formula; symmetry; system; functional; remark; me* [m_0]
orthorhombic Bi2WO6; Aea2; -; GGA-PBEsol; doubtful; 1.64
rhombohedral BaCaPBr; R-3m; -; r²SCAN; -; 0.72
rhombohedral KBa2O6Cl; R-3m; -; GGA-PBEsol; -; 0.64
monoclinic Rb4Te3Se; Pm; -1.5% (001) biaxial strain; GGA-PBEsol; doubtful; 0.82
tetragonal Ga2TeSe4; I4/m; under uniaxial strain of +2% in the [001] direction, other dimensions fixed; r²SCAN; -; 0.26
tetragonal SnSe; I4/m; +1.6% (001) biaxial strain; GGA-PBEsol; -; 0.45
C6H8B2O4; P-1; -1.2% biaxial strain in the (010) plane; N12-SX; -; 1.88
rhombohedral Li4CuBr5; R3m; -; GGA-PBEsol; -; 0.33
monoclinic AuZrPO5; C2/c; -; r²SCAN; -; 0.73
PbMgS2; I-42d; -; WC; -; 0.50
AgBSe2; C2/c; -; r²SCAN+D4; -; 0.43
orthorhombic HMnOI; Pmc21; -2% (010) biaxial strain; GGA-PBEsol; -; 0.39
Ruddlesden-Popper Sr2TiO4; I4/mmm; under uniaxial strain of +4.5% in the [110] direction, other dimensions fixed; GLLB-SC; doubtful; 0.83
orthorhombic SrTaNO2; Pmc21; uniaxial strain ∥ [010]: +1%; GGA-PBEsol; -; 0.51
monoclinic RbSeO2F; P21/m; -; r²SCAN; doubtful; 1.16
monoclinic RbKTe5; Cm; -; N12; doubtful: the gap is so narrow that the bands may be inverted; 0.17
Sr2TaNbN2O4; P4cc; at 2.5 GPa; GGA-PBEsol; -; 0.52
Pb4SnSe3Te2; R-3m; -; GGA-PBEsol; doubtful: the gap is so narrow that the bands may be inverted; 0.11
AgCu2PSe4; P-42m; -; TASK; -; 0.80
Ga2Al3As4Sb; Imm2; -; LAK; doubtful; 0.12
rhombohedral Zn4Be3Se3Te4; R3m; -; vdW-DF2; -; 0.13
tetragonal NaCuC2; P4/mmm; -; r²SCAN+D3(BJ); -; 0.33
rhombohedral As; R-3m; -; rev-vdW-DF2; -; 0.36
wurtzite AlP; P63mc; -0.75% biaxial strain in the (0001) plane; GLLB-SC; -; 0.33